DFT results

According to r²SCAN, Y₃AlO₆ in #36 (at 300 K) has a heat-carrier mean free path (median) of 42 nm, a median speed of heat-carrying phonons of 3.5 km/s and a median lifetime of heat-carrying phonons of 9.4 ps.
At the r2SCAN+rVV10 level, NbS₄ in #15 (at 600 K) shows a heat-carrier mean free path (median) of 16 nm, a median speed of heat-carrying phonons of 3.1 km/s and a median lifetime of heat-carrying phonons of 5.0 ps.
At the r²SCAN level, MnV2Se2S2 in C2/m (at 600 K) shows a heat-carrier mean free path (median) of 9.6 nm, a median speed of heat-carrying phonons of 2.8 km/s and a median lifetime of heat-carrying phonons of 3.4 ps.
According to r²SCAN, La3InS6 in P21212 (at 600 K) has a heat-carrier mean free path (median) of 6.9 nm, a median speed of heat-carrying phonons of 2.0 km/s and a median lifetime of heat-carrying phonons of 3.8 ps.
At the r²SCAN level, PbAs2O4 in P21/c (at 600 K) shows a heat-carrier mean free path (median) of 6.2 nm, a median speed of heat-carrying phonons of 1.4 km/s and a median lifetime of heat-carrying phonons of 4.9 ps.
At the r2SCAN+U level, BaNiAtO₆ in #5 (at 300 K) shows a heat-carrier mean free path (median) of 24 nm, a median speed of heat-carrying phonons of 2.3 km/s and a median lifetime of heat-carrying phonons of 10 ps.
According to r²SCAN, WAl₅ in #182 (at 600 K) has a heat-carrier mean free path (median) of 17 nm, a median speed of heat-carrying phonons of 3.7 km/s and a median lifetime of heat-carrying phonons of 4.5 ps.
At the r2SCAN+U level, MgFeRhO₄ in #91 (at 600 K) shows a heat-carrier mean free path (median) of 68 nm, a median speed of heat-carrying phonons of 3.5 km/s and a median lifetime of heat-carrying phonons of 16 ps.
According to r²SCAN, Ba₂HfTiN₄ in #99 (at 600 K) has a heat-carrier mean free path (median) of 9.0 nm, a median speed of heat-carrying phonons of 2.3 km/s and a median lifetime of heat-carrying phonons of 4.6 ps.
According to r²SCAN, C15 TaV2 in Fd-3m (at 300 K) has a heat-carrier mean free path (median) of 74 nm, a median speed of heat-carrying phonons of 2.4 km/s and a median lifetime of heat-carrying phonons of 28 ps.
At the r²SCAN level, poitevinite (CuSO₄·H₂O) (at 300 K) shows a heat-carrier mean free path (median) of 13 nm, a median speed of heat-carrying phonons of 2.5 km/s and a median lifetime of heat-carrying phonons of 4.8 ps.
At the r2SCAN+rVV10 level, CuInSe₂ in #156 (at 300 K) shows a heat-carrier mean free path (median) of 56 nm, a median speed of heat-carrying phonons of 1.7 km/s and a median lifetime of heat-carrying phonons of 33 ps.